Simulation summary

| crystal | case | method | remark | result |
|---|---|---|---|---|
| bare W(110) | triethylaluminium adsorbed on a full inhibitor layer of aniline (bound by aniline → C6H6N* + ½ H2; 2.7 per nm²), 1.48 nm² cell | transition-state theory on rev-vdW-DF2//r²SCAN+rVV10 | not checked against measurements; with estimated vibrations | Arrhenius activation energy for molecular desorption (250 °C) 1.17 eV; log10 of the rate coefficient for molecular desorption in s⁻¹ at 150 °C 6.5; log10 of the rate coefficient for molecular desorption in s⁻¹ at 250 °C 9.2; log10 of the rate coefficient for molecular desorption in s⁻¹ at 350 °C 11.0 |
| amorphous HfO2 with 6.7 OH/nm² | reaction [C3H3N2]H* + Hf(NMe2)4 → [C3H3N2]Hf(NMe2)3* + HNMe2 (Hf(NMe2)4 = tetrakis(dimethylamido)hafnium) at a full inhibitor layer of imidazole (bound by imidazole + OH* → C3H3N2* + H2O; 3.3 per nm²), less one molecule per cell,, 1.19 nm² cell, gas at 10 Pa | transition-state theory on r²SCAN+rVV10 | not checked against measurements; an unconfirmed saddle; one patch of a glass that a learned potential made; other bonds change too; with estimated vibrations | log10 of the forward prefactor in s⁻¹ at 250 °C, with the adsorbed state as the initial state 10.7; log10 of the first-order rate constant for reaction of the adsorbed species, in s⁻¹, at 250 °C 11.0; lg(k_rev/s⁻¹), T = 250 °C 8.1; log10 of the probability of reaction per gas-surface collision at 250 °C 0.0 |
| bare TiN(100) slab | reaction Mo(cht)(CO)3 → Mo(cht)(CO)2* + CO* (Mo(cht)(CO)3 = tricarbonyl(cycloheptatriene)molybdenum) at a full inhibitor layer of aniline (bound by aniline → C6H6N* + ½ H2; 4.5 per nm²), 1.78 nm² cell | r²SCAN+rVV10 | not checked against measurements; from a constrained structure, not a true saddle; the inhibitors move aside, over an unknown barrier | E_TS relative to the separated reactants 4.28 eV; transition-state energy relative to the adsorbed state 4.80 eV; change in transition-state energy due to the inhibitor (inhibited − uninhibited, most favorable site on each) 5.34 eV |
| Ru(0001) (clean surface) | Co(CO)3(NO) adsorbed, 1.01 nm² cell | r²SCAN+rVV10 | - | d(C_ads–Ru_surf), shortest 2.04 Å; d(N_ads–Ru_surf), shortest 2.03 Å; d(Co_ads–Ru_surf), shortest 2.47 Å; maximum Co-N bond elongation upon adsorption 20 %; net Bader charge on the adsorbed molecule -1.60 e |